hybrid DFT (HSE06) predicts that ordered PuAs0.25P0.75 (space group Pm-3m) (remark: doubtful: it includes the strain energy of another functional's geometry) has an energy of mixing ΔE_mix (reference states: PuAs and PuP, both in space group Fm-3m) of -161.7 meV/atom.